Within ωB97X-D3(BJ), gaseous BF3(py) (name: trifluoro(pyridine)boron) is found to have a charge on the B atom from Hirshfeld population analysis (HPA) of 0.23 e, a partial charge per F atom (Hirshfeld) of -0.21 e and a Hirshfeld charge on the pyridine ligand of 0.43 e.